When MgSnCdZnO4 (Pmmm) is calculated with LDA (remark: doubtful: it includes the strain energy of another functional's geometry), the ΔH_mix relative to Mg2CdZnO4 (P4/mmm) and Sn2CdZnO4 (P4/mmm) is 65.87 meV atom⁻¹.